Calculated properties

## thermal ALD of TiSi2 on Si-terminated C49-TiSi2(021) (axes a < c < b) from Ti(N(CH3)2)3Cp, then SiH3Cl, doses: 10 Pa for 2 s then 100 Pa for 10 s, with 5 s purges
a mean-field microkinetic model on RPBE//rev-vdW-DF2 (worse than guessing on published processes) results
remark: this model missed its lab check; the model has no sink for the precursor's carbon, so any that stays limits growth; saturation is unsure, as dense layers rebuild the surface; no growth of TiSi2; that may be false, as this functional puts deposition too far uphill
net Si growth per cycle at 100 °C: 0.00 atoms/nm²
net Ti growth per cycle at 100 °C: 0.00 atoms/nm²
net Si growth per cycle at 200 °C: 0.00 atoms/nm²
net Ti growth per cycle at 200 °C: 0.00 atoms/nm²
net Si growth per cycle at 300 °C: 0.00 atoms/nm²
net Ti growth per cycle at 300 °C: 0.00 atoms/nm²